crystal; functional; remark; reaction energy with each species adsorbed separately [eV]
the reaction CF3CO* → CF2CO* + F* on Ru(0001); r2SCAN+rVV10//rev-vdW-DF2; not checked against measurements; -0.59